monoclinic HfO$_{2}$, Y substitutional on Hf neighboring an interstitial H atom, minimum-energy configuration at every charge state / hybrid DFT (HSE06) (remark: the supercell may bias an open shell's anisotropy; not checked against measurements) / ∂E^f/∂ε$_{biax}$, (001) plane, tensile ε > 0, q = +1, E$_{F}$ = VBM -172 meV/% / formation energy strain slope, uniaxial tension ∥ [100], q = +1, E$_{F}$ − E$_{VBM}$ = 0 -41 meV/%